Calculated properties

aqueous [MoO₂(C₄H₃O₅)(OH)]²⁻ ion, octahedral, singlet, ligand bound by 1 alcohol O and 2 carboxyl O; ligand, in any protonation state: L-malate
functional: B3LYP-D4/C-PCM with 12 explicit outer waters
mean bond length from Mo to the ligand's alcohol O: 1.974 Å
⟨r(Mo–O_carboxyl)⟩: 2.298 angstrom
mean Mo–O(oxido) bond length: 1.713 angstrom
Mo–O(H) bond length (avg.): 1.918 angstrom
number of solute–outer water hydrogen bonds with the solute as donor: 1
no. of H-bonds accepted from outer H₂O: 9